First-principles data

AlB2N3 [P-3m1]; hybrid DFT (HSE06); theoretical Eg^dir 1.691 eV
Fe8Al3 [R-3m], ferromagnetic order; DFT (r2SCAN); total magnetic moment per atom 1.76 Bohr magnetons per atom
Ni2AgCu6Sn3 [Imm2]; SG4; density of states within about 0.4 eV of the Fermi energy 0.400 states/eV per atom
Co4NiVS8 [R3m]; hybrid DFT (HSE06) (remark: doubtful: it includes the strain energy of another functional's geometry); formation enthalpy -0.63 eV/atom
Mo5Ru3Ni2 [Cm], P = 10 GPa; hybrid DFT (HSE06); volume 13.3 Å³/atom
CoNiW2P4 [P-3m1]; DFT (r2SCAN); volume 13.2 Å³/atom
Co2PtNi3 [R-3m]; DFT (r2SCAN); volume 11.6 Å³/atom
CaAuF5 [P-1]; DFT (r2SCAN) (remark: doubtful); CBM effective mass 4.06 mₑ
Ge2CdBr6 [P-31m]; HSEsol; theoretical Eg 3.24 eV
BiNiO3 [R3m]; DFT (PBEsol) (remark: doubtful); formation enthalpy -1.03 eV/atom
Zr5SSe9 [P3m1], ε_biax = -2% in the (0001) plane; PET-OMat-S+D3(BJ) (machine-learned potential); ΔE vs. the undeformed cell 7.869 meV per atom; average in-plane stress (σxx + σyy)/2 (tensile > 0) -2.692 GPa
Co8Ga [I4/mmm]; DFT (PBEsol); total magnetic moment per atom 1.27 Bohr magnetons per atom
W2Si [P-31m]; LAK; density of states within about 0.2 eV of the Fermi energy 0.387 states/eV per atom
Sc5SeS4 [Immm]; r²SCAN-L; density of states within about 0.2 eV of the Fermi energy 0.584 states/eV per atom
NiCu5Al4 [P3m1]; EAM (force field); volume 13.8 Å³/atom
PtVMoSe6 [Cm]; hybrid DFT (HSE06); theoretical Eg 0.00 eV